Y₃Ir(111) surface [#62] by r2SCAN → surface energy 1.14 J/m²
SrSbF₅ [#57] by derived from diffusion Monte Carlo on cohesion (with LDA's fixed nodes) and from the RPA on formation and cohesion (on r2SCAN's orbitals) → shortfall of the RPA's cohesive energy 0.18 eV per atom
Tb₅AsS₅ [#12] by r2SCAN → bulk modulus 79 GPa
ThAsN [#11] by r2SCAN → formation energy -1.51 eV per atom
LiFe₂Rh₃O₈ [#160] by r2SCAN+U → formation energy -1.39 eV per atom
Ta₂WRu [#225] by the RPA on formation and cohesion (on r2SCAN's orbitals) → cohesive energy by the RPA 8.08 eV per atom, formation energy by the RPA -0.294 eV per atom
FeB-type ThSi(210) surface by PBEsol → work function 3.41 eV
Zr₂Ni₃Ga₅(021) surface [#36], no spin by r2SCAN → surface energy 1.72 J/m²
half-Heusler TiPdSn [F-43m] by r2SCAN → density 7.70 g/cm³, energy above competing phases -105 meV/atom, cohesive energy 4.63 eV/atom
BaSr₂(PO₄)₂ [#166] by HSE06 → calculated least direct gap 7.50 eV, density 4.78 g/cm³, energy above competing phases 13 meV/atom
Rb₂Mg(H₂P₂O₇)₂·2H₂O [#2] by r2SCAN+rVV10 → density 2.72 g/cm³, energy above competing phases -3 meV/atom, cohesive energy 4.66 eV/atom
Fe₅Co₆Al [#71] by r2SCAN → density 7.97 g/cm³, energy above competing phases 1 meV/atom, cohesive energy 4.89 eV/atom, states at Fermi level 0.19 per eV per atom
Ca₃CoRhO₆ [#167] by r2SCAN → density 4.85 g/cm³, energy above competing phases 53 meV/atom, cohesive energy 5.31 eV/atom
FeGa₂Al₆ [#189] by r2SCAN → calculated band gap 0.00 eV
LiCaAs [#62] by diffusion Monte Carlo on cohesion (with LDA's fixed nodes) → cohesive energy by diffusion Monte Carlo 3.35 eV per atom
Sr₄GeBr₄ [#12] by r2SCAN → shear modulus 10 GPa, Young's modulus 25 GPa